First-principles data

Q: What does PBEsol give for LiZn2InO4 (I-42m)?
A: The c13 is 93.53 GPa, the c33 is 137.3 GPa, the c44 is 53.20 GPa and the Voigt-Reuss-Hill Poisson ratio ν_VRH is 0.360.

Q: What does PBEsol give for Sc2YAl2N5 (R-3m)?
A: The c13 is 97.39 GPa, the c33 is 458.6 GPa, the c44 is 128.8 GPa, the Voigt-Reuss-Hill Poisson ratio ν_VRH is 0.240, the isotropic aggregate VP is 9.108 km s⁻¹ and the aggregate shear-wave velocity VS is 5.328 km s⁻¹.